Calculated properties

KPrPdO3 (potassium praseodymium palladium oxide) (space group C2/m), neutral oxygen vacancy, O-rich; r2SCAN; E_form 3.01 eV
ScHf6N (scandium hafnium nitride) (space group C2/c), neutral scandium vacancy, Sc-rich; PBEsol; E_form 2.97 eV
FeAs2O6 (space group P-31m), neutral oxygen vacancy, O-rich; r²SCAN+U; E_form 4.03 eV
Sr6CdHf(BO3)6 (space group R-3), neutral O vacancy, O-rich; r2SCAN; E_form 5.78 eV
Ag3TaSe4 (silver tantalum selenide) (space group P-43m), neutral tantalum vacancy, Ta-rich; r2SCAN; E_form 5.47 eV
Th2Zr2N3 (thorium zirconium nitride) (space group C2/m), neutral nitrogen vacancy, N-rich; r2SCAN; E_form 4.08 eV
ordered Cd0.25Zn0.75Se (space group P-43m), neutral zinc vacancy, Zn-rich; r²SCAN+rVV10; E_form 3.70 eV
Zr3CdN (zirconium cadmium nitride) (space group Pm-3m), neutral nitrogen vacancy, N-rich; r2SCAN; E_form 4.65 eV
intermetallic La3Pd4Al4 (space group Immm), neutral palladium vacancy, Pd-rich; r2SCAN; E_form 2.11 eV
intermetallic AuZnGa (space group F-43m), neutral gallium vacancy, Ga-rich; r2SCAN; E_form 1.28 eV
Ca2RhIrO6 (calcium rhodium iridium oxide) (space group C2/m), neutral oxygen vacancy, O-rich; r2SCAN; E_form 3.36 eV
intermetallic IrPt2 (space group P-3m1), neutral iridium vacancy, Ir-rich; r2SCAN; E_form 0.61 eV
intermetallic Pt3Cu7 (space group C2/m), neutral platinum vacancy, Pt-rich; r2SCAN; E_form 1.58 eV
CuGePS (space group Pmn21), neutral copper vacancy, Cu-rich; r2SCAN; E_form 0.63 eV
intermetallic Y2NiGa (space group P21/m), neutral gallium vacancy, Ga-rich; r²SCAN+rVV10; E_form 1.94 eV
Cu2HgSnSe2S2 (space group C2), neutral copper vacancy, Cu-rich; r²SCAN+rVV10; E_form 0.60 eV
BaLa2ZnO5 (space group I4/mcm), neutral O vacancy, O-rich; r2SCAN; E_form 5.31 eV
TiRuSi (titanium ruthenium silicide) (space group Ima2), neutral titanium vacancy, Ti-rich; r2SCAN; E_form 3.30 eV
ordered GeTe0.5Se0.5 (space group R-3m), neutral tellurium vacancy, Te-rich; r2SCAN; E_form 2.39 eV
NiIrO4 (nickel iridium oxide) (space group Cmmm), neutral oxygen vacancy, O-rich; r2SCAN; E_form 2.50 eV
LaSiTe3 (space group P21/c), neutral silicon vacancy, Si-rich; r²SCAN+rVV10; E_form 1.93 eV
intermetallic SrAg (space group Pnma), neutral strontium vacancy, Sr-rich; r2SCAN; E_form 1.90 eV
Bi2SbTe (space group R-3m), neutral bismuth vacancy, Bi-rich; r²SCAN+rVV10; E_form -0.15 eV
lutetium disilicate (Lu2Si2O7) (space group P43212), neutral silicon vacancy, Si-rich; r2SCAN; E_form 13.08 eV